DFT results

| Crystal | Symmetry | System | Method | Remark | Result |
|---|---|---|---|---|---|
| TiSi₂ (titanium disilicide) | No. 70 | Ti-rich by 0.2 at.%, a < b < c | r2SCAN + transition-state theory with r2SCAN vibrations | this method missed its lab check on diffusion in compounds; leaves out a mechanism that could be faster; a lower path may exist | Arrhenius activation energy of the a-axis net-transport diffusion coefficient (not the tracer one) of Ti at 300 °C 3.27 eV; log10 of the mass-transport (non-tracer) diffusion coefficient of Ti along the a axis in cm²/s at 100 °C -46.2; log10 of the mass-transport (non-tracer) diffusion coefficient of Ti along the a axis in cm²/s at 300 °C -30.9; log10 of the mass-transport (non-tracer) diffusion coefficient of Ti along the a axis in cm²/s at 400 °C -26.6; pre-exponential factor of the net-transport (not tracer) diffusion coefficient of Ti along a 0.008 cm²/s; activation volume of the non-tracer, net-transport diffusivity of Ti in the [100] direction 0.52 atomic volumes |
| Al₃Ti (titanium trialuminide) | No. 139 | TiAl3-type (D0_22), 0.2 at.% Al-rich | r2SCAN + transition-state theory with r2SCAN vibrations | this method missed its lab check on diffusion in compounds; a lower path may exist | diffusion activation energy Q of Ti in the c direction at 300 °C (net atomic transport, not tracer) 4.82 eV; log₁₀(Dc / cm² s⁻¹) for net Ti transport at 100 °C (non-tracer) -66.4; log₁₀(Dc / cm² s⁻¹) for net Ti transport at 300 °C (non-tracer) -43.8; log₁₀(Dc / cm² s⁻¹) for net Ti transport at 400 °C (non-tracer) -37.5; D0 of Ti for net transport (not tracer), ∥ c 0.03 cm²/s; c-axis diffusion activation volume of Ti for net transport, not tracer diffusion 1.21 atomic volumes |
| Al₂Ti | No. 65 | Al-rich by 0.2 at.%, lattice parameter a smaller than b | PBEsol + transition-state theory with r2SCAN vibrations | the same calculation in r2SCAN missed its lab check on diffusion in compounds; a lower path may exist | Arrhenius activation energy of the a-axis net-transport diffusion coefficient (not the tracer one) of Ti at 300 °C 2.91 eV; log10 of the mass-transport (non-tracer) diffusion coefficient of Ti along the a axis in cm²/s at 100 °C -42.4; log10 of the mass-transport (non-tracer) diffusion coefficient of Ti along the a axis in cm²/s at 300 °C -28.9; log10 of the mass-transport (non-tracer) diffusion coefficient of Ti along the a axis in cm²/s at 400 °C -25.1 |
| TiSi (titanium monosilicide) | No. 62 | stoichiometric compound | r2SCAN + transition-state theory with r2SCAN vibrations | this method missed its lab check on diffusion in compounds; leaves out a mechanism that could be faster; a lower path may exist | Arrhenius activation energy of the a-axis net-transport diffusion coefficient (not the tracer one) of Ti at 300 °C 5.81 eV; log10 of the mass-transport (non-tracer) diffusion coefficient of Ti along the a axis in cm²/s at 100 °C -76.9; log10 of the mass-transport (non-tracer) diffusion coefficient of Ti along the a axis in cm²/s at 300 °C -49.5; log10 of the mass-transport (non-tracer) diffusion coefficient of Ti along the a axis in cm²/s at 400 °C -41.9; pre-exponential factor of the net-transport (not tracer) diffusion coefficient of Ti along a 40 cm²/s; activation volume of the non-tracer, net-transport diffusivity of Ti in the [100] direction 1.50 atomic volumes |
| Ti₅Si₃ (pentatitanium trisilicide) | No. 193 | Si excess of 0.2 at.% | r2SCAN + transition-state theory with r2SCAN vibrations | this method missed its lab check on diffusion in compounds; a lower path may exist | diffusion activation energy Q of Ti in the c direction at 300 °C (net atomic transport, not tracer) 3.40 eV; log₁₀(Dc / cm² s⁻¹) for net Ti transport at 100 °C (non-tracer) -48.0; log₁₀(Dc / cm² s⁻¹) for net Ti transport at 300 °C (non-tracer) -32.0; log₁₀(Dc / cm² s⁻¹) for net Ti transport at 400 °C (non-tracer) -27.5; D0 of Ti for net transport (not tracer), ∥ c 0.008 cm²/s; c-axis diffusion activation volume of Ti for net transport, not tracer diffusion 0.81 atomic volumes |